First-principles data

trigonal SrCa₂N₂ (P3̄m1, trigonal) was studied in GLLB-SC, where its conduction-band effective mass equals 0.30 m_e. monoclinic ordered Zn₀.₂₅Cd₀.₇₅S₀.₂₅Te₀.₇₅ (Cm, monoclinic) was studied in HSEsol+SOC, where its conduction-band effective mass equals 0.11 m_e. Within vdW-DF3-opt2, ZnHgS2 (Pmn21) is found to have a conduction-band effective mass of 0.15 m_e. Within DFT-PBEsol, AgInGeS4 (I-4) is found to have a conduction-band effective mass of 0.22 m_e. Within r2SCAN+D3(BJ), trigonal MgSnSeO₆ (P312, trigonal) is found to have a conduction-band effective mass of 0.37 m_e. Within DFT (LDA), Sr2YAgSe4 (P2/m) is found to have a conduction-band effective mass of 0.39 m_e. orthorhombic SiCN₂ (Pmn2₁, orthorhombic) was studied in DFT (r2SCAN), where its conduction-band effective mass equals 0.59 m_e. Within rev-vdW-DF2, GeAlSbSe (P3m1) is found to have a conduction-band effective mass of 0.12 m_e. Within DFT-PBEsol, monoclinic Bi₂Sn₂O₇ (C2/m, monoclinic) is found to have a conduction-band effective mass of 0.60 m_e. Within hybrid DFT (HSE06), tetragonal Ag₂CdZrTe₄ (I4̄2m, tetragonal) (remark: doubtful) is found to have a conduction-band effective mass of 0.48 m_e. Within vdW-DF, rhombohedral Na₂BaSnBr₆ (R3, rhombohedral) is found to have a conduction-band effective mass of 1.47 m_e. AuAlSe2 (I-42d) was studied in DFT (r2SCAN), where its conduction-band effective mass equals 0.09 m_e.